Computed values

crystal  symmetry  system  functional  result
Cu4Ni3O7  P1  -  r2SCAN  formation energy -0.9 eV/atom
Cu4Rb4Br7Cl4  P4/mmm  no spin  r2SCAN+rVV10  bulk modulus 33 GPa
KCrS2  R-3m  -  DFT (HSE06)  HSE06 generalized Kohn–Sham gap underlying the G₀W₀ calculation 2.48 eV
barium lanthanum aluminum oxide (BaLaAlO4)  I4mm  compare: structure  PBEsol  volume calculated with the PBEsol functional 13.33 Å³/atom; PBEsol formation energy -3.148 eV/atom
lithium thallium sulfide (LiTlS2)  I-42d  -  r2SCAN+rVV10  V/N 23 Å³/atom
technetium bromide (TcBr3)  C2/c  -  r2SCAN+rVV10  calculated VBM–CBM gap 0.2 eV
europium palladium telluride (EuPdTe)  P6_3/mmc  -  PBE  formation energy -1.1 eV/atom
calcium silver antimonide (CaAgSb)  Pnma  -  HSE06  calculated VBM–CBM gap 0.4 eV